Simulation summary

## Ru(0001), with a quarter layer of O in hcp hollows (2×2), surface Ru atom (bonded to 9 Ru, and to Cl of the adsorbate; 1.2 Å below the adsorbate-free surface's top heavy atom; one of 2 alike) beside reacted SOCl2 (split into OS (on Ru) and 2 × Cl (on Ru)), coverage 0.99 per nm²
r²SCAN ΔSCF on r²SCAN+rVV10 geometries results
remark: other products may be lower
core-level Ru 3d5/2 binding energy (from the Fermi level, calibrated to one measured line): 279.62 eV
core-level Ru 3d5/2 binding-energy shift (relative to the substrate's own line): -0.38 eV
initial-state part of the Ru 3d5/2 shift (relative to the substrate's own line): -0.30 eV
final-state (screening) part of the Ru 3d5/2 shift (relative to the substrate's own line): -0.08 eV